Computed values

With RPBE//rev-vdW-DF2, we obtain for the reaction Mo(C6H6)2(g) + NH3(g) → MoN(s) + 6 C2H2(g) + 3/2 H2(g) (remark: this method missed its lab check, putting depositions too far uphill) an electronic reaction energy of 11.75 eV, a reaction free energy with each gas at 1 bar (200 °C) of 6.53 eV, a reaction free energy with each gas at 1 bar (300 °C) of 5.61 eV and a reaction free energy with each gas at 1 bar (400 °C) of 4.68 eV.